rev-vdW-DF2 predicts that SiH₂CH₃/Ru(0001) (remark: this method missed its lab check; a bond is so stretched that an adsorbate may be little more than its pieces) has a formation energy (against CH4(g), SiH4(g) and H2(g)) of -2.53 eV.